[HSE06 on r²SCAN geometries] a-InGaZnO4 (low density, 5.53 g/cc), Zn atom (neighbours O at 1.84, 1.90 and 2.02 Å; nearest metal Zn at 2.88 Å; 2.37 Å from the defect) at an O vacancy (charge +2; the missing O was bonded to 1 In, 1 Ga and 1 Zn; nearest metals Zn at 2.4 Å, In at 2.5 Å, Ga at 2.7 Å, Zn at 3.0 Å and In at 3.2 Å) (remark: such values missed their lab check; a learned potential made the glass; the sign means little, as η is near 1): zinc-67 quadrupolar coupling C_Q = 44.2 MHz, EFG asymmetry parameter η = 0.97
[RPBE on rescaled r²SCAN geometries] MoSi2 (I4/mmm, No. 139), freestanding 0.47-nm-diameter nanowire oriented along the [110] direction, modeled as a periodic Mo2Si4 cell of 6 atoms (remark: partly reconstructed from the ideal cut; functionals differ widely on its moments; its moments gain little, and may vanish with more k-points): g(E_F), electronic density of states per atom at the Fermi level = 0.692 states/(eV atom)
[rev-vdW-DF2//r²SCAN+rVV10] bare Cu(111), reaction HfCl4 → HfCl3* + Cl* at a full inhibitor layer of benzotriazole (bound by benzotriazole → C6H4N3* + ½ H2; 4.7 per nm²), 1.48 nm² cell (remark: not checked against measurements; from a constrained structure, not a true saddle): saddle-point energy relative to the isolated reactants = 2.30 eV, activation barrier from the adsorbed state = 2.58 eV, transition-state destabilization by the inhibitor (positive if raised), inhibited minus uninhibited surface at their respective best sites = 2.94 eV
[HSE06 on r²SCAN+rVV10 geometries] perovskite (SrTiO3)_8 containing 7 substitutional Sn at Ti positions, single quasirandom supercell with P-1 symmetry at zero stress (remark: not checked against measurements): calculated band-gap energy = 4.12 eV
[r2SCAN] amorphous In-Zn-O with In:Zn = 1:3, O atom (bonded to 1 In and 3 Zn; 3.32 Å from the defect) at an O vacancy (charge 0; the missing O was bonded to 2 In and 2 Zn; nearest metals In at 1.7 Å, Zn at 2.3 Å, In at 2.5 Å, Zn at 2.6 Å and Zn at 3.1 Å) (remark: such values missed their lab check; a learned potential made the glass; it may ionize in a larger cell; includes a lasting rearrangement of the glass): ¹⁷O quadrupolar coupling constant C_Q = -1.89 MHz, EFG asymmetry parameter η = 0.66
[PBEsol + Boltzmann transport] Ru(10-11) surface of hcp Ru with one chemisorbed H atom per cell, as-cut d_12 = 0.34 Å, 105 Å² surface cell (remark: the same calculation in r2SCAN missed its lab check): diffusivity of surface scattering, 1 - p (0 if perfectly specular) = 0.556, ⟨Δρ·d⟩ per surface, average over current directions, thick film = 5.03 μΩ cm nm, dρ/d(1/t) per surface in the thick-film limit, J ∥ [1-210] = 4.49 μΩ cm nm, dρ/d(1/t) per surface in the thick-film limit, J ∥ [10-1-2] = 5.58 μΩ cm nm, diffuse-scattering cross-section of a single defect = 3.9 Å², surface-defect resistivity increase times thickness, referred to the clean surface, per 1 nm⁻² of defects = 0.35 μΩ cm nm
[RPBE on rescaled r²SCAN geometries] W (Im-3m, No. 229), freestanding 0.62-nm-diameter nanowire oriented along the [100] direction, 6 atoms/cell (remark: this method missed its lab check on elements' work functions): workfunction ϕ = 3.85 eV
[B2GP-PLYP-D3(BJ)//ωB97X-D3(BJ)] gaseous GeH2I, name: iodogermyl radical (remark: not checked against measurements): IP_vert = 8.38 eV, IE_ad = 7.62 eV, electron affinity E(optimized neutral) − E(optimized anion) = 2.44 eV